Experimentally, Sb2O4 (phase not stated) has a formation enthalpy of -895 kJ/mol (298 K). According to LAK, clinocervantite (antimony tetroxide) has a formation energy of -1.7 eV per atom.
At the PBEsol level, TiCo2 (Fd-3m) (on the lattice of ZrCo2) shows a calculated band gap of 0.0 eV.